Be in place of Ga or In at the interface of In0.5Ga0.5As on InP(001) (1.43×10¹⁴ per cm²) was studied in r2SCAN meta-GGA, where its energy change on moving the impurity from the main interface site to the In site in the bulk of In<sub>0.5</sub>Ga<sub>0.5</sub>As equals 0.03 eV and its energy change on moving the impurity from the main interface site to the Ga site in the bulk of In<sub>0.5</sub>Ga<sub>0.5</sub>As equals -0.01 eV.
Cmcm CsCuO(100) on Immm K2PtS2(001) was studied in r2SCAN+rVV10, where its interface separation energy equals 0.43 J m⁻², its shortest film–substrate distance equals 2.58 Å and its interfacial dipole shift equals 0.55 eV.